First-principles data

the VNi3/β-Ga2O3 (100) contact was studied in DFT (r2SCAN), where its energy per unit interface area equals 0.75 J/m^2.
Within DFT (r2SCAN), the CaAl2/SiGe (001) contact is found to have an energy per unit interface area of 0.49 J/m^2.
Within DFT (r2SCAN), NiAl on InP(001) is found to have an energy per unit interface area of 1.09 J/m^2.
Within DFT (r2SCAN), Au3Zn on 3C-SiC(110) is found to have an energy per unit interface area of 1.78 J/m^2.